Calculated properties

| compound | space group | system | method | remark | result |
|---|---|---|---|---|---|
| ZnF2(110) | - | reaction Zn* + 2 F* + 2 SiCl4(g) → Zn vacancy + ZnCl2(g) + 2 SiFCl3(g) at a top Zn atom (originally bonded to 5 F), 1.65 nm² cell | r2SCAN+rVV10 | this method missed its lab check on which materials etch | overall energy of reaction per atom etched 1.63 eV |
| adatom on Mo(110) | - | added Mo atom (originally bonded to 4 Mo) carrying 2 hfac, surface unit cell of 1.75 nm² | r2SCAN+rVV10 | a state may be metastable | q_Bader(Mo) 1.29 e; summed ligand Bader charge -4.40 e; outward displacement of the Mo atom 0.22 Å; smallest bond length linking the molybdenum atom to the surface 2.57 Å; remaining back-bond count of the Mo atom to the surface 2 |
| otherwise H-terminated 4H-SiC(000-1) with bilayer steps | - | reaction C2H5* → H* + C2H4(g) (β-hydride elimination; the group's β H atom goes to the Si atom that bore the alkyl) at two neighbouring atoms of a step's edge (Si-C2H5 and Si-H), surface cell area 2.62 nm² | RPBE//r2SCAN+rVV10 | not checked against measurements | activation energy barrier (Ea) 3.16 eV; reverse barrier from the adsorbed products 2.61 eV |
| rutile germania | P4_2/mnm, No. 136 | Ge-site Y (Y_Ge), lowest-energy configuration for each charge state | HSE | the supercell may bias an open shell's anisotropy; not checked against measurements | (+1/0) charge transition level above the VBM at -1.5% hydrostatic volume change 0.094 eV; (+1/0) charge transition level above the VBM at +1.5% hydrostatic volume change 0.128 eV; (+1/0) charge transition level above the VBM at -2% biaxial strain in the (001) plane 0.098 eV; (+1/0) charge transition level above the VBM at +2% biaxial strain in the (001) plane 0.141 eV; defect level E(+1/0) − Ev, uniaxially stressed along [100] to -1% strain 0.115 eV; defect level E(+1/0) − Ev, uniaxially stressed along [100] to +1% strain 0.120 eV |
| gas-phase reaction Sc(C5Me5)3 → Sc(C5Me5)2 + C5Me5 | - | - | PBE0-D3(BJ) | not checked against measurements | ΔH_diss(298 K) of the bond 118.0 kJ/mol; reaction entropy ΔSr (298 K, 1 bar) 277 J/(mol K) |
| initially bare Si0.5Ge0.5(100), with buckled dimers (p(2×2)), after adsorbing 1.6 Br per nm² | - | 1.23 nm² cell | r2SCAN+rVV10 | one random arrangement of the alloy | Bader charge state (average net charge) of newly added Br attached to 1 Si -0.70 e; mean length of the Br-Si bonds formed by added Br with Si coordination number 1 2.253 Å |
| the reaction acac* + NH3* → Hacac* + NH2* on Ru(10-11) | - | Hacac: acetylacetone (enol), acac: acetylacetonate | harmonic transition-state theory on rev-vdW-DF2 | this method missed its lab check on barriers | log10 of the forward rate constant in s⁻¹ at 200 °C, per site at unit coverages -0.1; log10 of the forward rate constant in s⁻¹ at 300 °C, per site at unit coverages 2.0; log10 of the forward rate constant in s⁻¹ at 400 °C, per site at unit coverages 3.6; log10 of the backward rate constant in site⁻¹ s⁻¹ at 300 °C and unit coverages 6.6 |
| cubic RuAl (ruthenium aluminide) | Pm-3m, No. 221 | Ru-site Hf (Hf_Ru) | LAK + defect scattering theory | not checked against measurements; may not be converged with the cell's size | dilute-limit defect resistivity per at.% 9.65 μΩ cm per at.% |
| gaseous Ir(EtCp)(cod) | - | name: (1,5-cyclooctadiene)(ethylcyclopentadienyl)iridium | r2SCAN-D4//ωB97X-D3(BJ) | not checked against measurements; the ion is at best metastable | adiabatic electron affinity (AEA) -0.53 eV; vertical electron detachment energy of the anion 0.37 eV |
| the reaction SiH3OC(CH3)(CHC(CH3)(O))* → SiH2OC(CH3)(CHC(CH3)(O))* + H* on Co/Si-terminated CoSi(100) | - | - | r2SCAN+rVV10//rev-vdW-DF2 | not checked against measurements; a lower, chelated state may have been missed; the slab's lower magnetic state isn't used | ΔrE for separately adsorbed species -0.49 eV |
| single gas-phase pair of neutral Na and Ar atoms | - | lowest electronic state found, relative to the separated-atom limit | scalar-relativistic ωB97M-V | not checked against measurements | energy relative to the separated atoms at R = 2.6 Å 0.286 eV; energy relative to the separated atoms at R = 2.8 Å 0.192 eV; energy relative to the separated atoms at R = 3 Å 0.136 eV; energy relative to the separated atoms at R = 3.25 Å 0.092 eV |
| monoclinic (P21/c) ZrO2 with Gd on 3.12% of the cation sites and Nb on 3.12% of the cation sites | - | stress-free, one quasi-random Zr30GdNbO64 cell | DFT-LDA | not checked against measurements | energy relative to the polar orthorhombic Pca2_1 phase -35.7 meV per formula unit |